First-principles data

Crystal & Symmetry & System & Functional & Result \\
\hline
AlMn2C & #194 & (10-12) surface plane & DFT-r2SCAN & work function Φ 4.3 eV \\
Sn3Co2Fe & #51 & - & DFT-r2SCAN & net magnetization 0.0 Bohr magnetons per atom \\